Computed values

an isolated slab with 2 metal-atom layers built from bulk P42/nmc HfO2 in the (110) orientation (3.6 × 3.6 × 5.2 Å cell setting, bare surfaces, lateral lattice parameters relaxed under symmetry constraints, areas from the unrelaxed slab) was studied in HSE06 on r2SCAN+rVV10 geometries (remark: not checked against measurements; the film left that phase as it relaxed, and what it became depends on the search; the k-mesh can miss a band edge), where its mean IE of the two faces equals 6.66 eV, its electron affinity referenced to the mean vacuum level of the two surfaces equals 3.17 eV and its theoretical band gap Eg (counting any surface states) equals 3.5 eV. Within HSE06 on r2SCAN+rVV10 geometries, a free-standing (001) film of 6 cation layers cut from monoclinic (P21/c) Hf0.5Zr0.5O2 (Hf and Zr in alternate planes, with 1 HF taken up on each face per 27 Å² cell) (remark: this method missed its lab check; sensitive to the arrangement of H; the k-mesh can miss a band edge) is found to have a bulk-referenced ionization potential on the side with the higher vacuum level of 8.63 eV and a depth of the bulk valence band maximum below the lower of the two surface vacuum levels of 8.52 eV. Within r2SCAN+rVV10, a free-standing (100) slab of antipolar orthorhombic (Pbca) ZrO2 with 6 cation layers (Miller indices refer to a 10.1 × 5.3 × 5.1 Å cell, 1×2 supercell, clean surfaces) (remark: not checked against measurements; the k-mesh can miss a band edge) is found to have a mean IE of the two faces of 7.39 eV, an electron affinity referenced to the mean vacuum level of the two surfaces of 3.31 eV and a theoretical band gap Eg (counting any surface states) of 4.1 eV.